Simulation summary

| Compound | Symmetry | Method | D_calc [g/cm3] | ΔE vs. competing phases [meV/atom] |
|---|---|---|---|---|
| MnTaO4 (manganese tantalum oxide) | No. 2 | r2SCAN+U | 7.51 | -4 |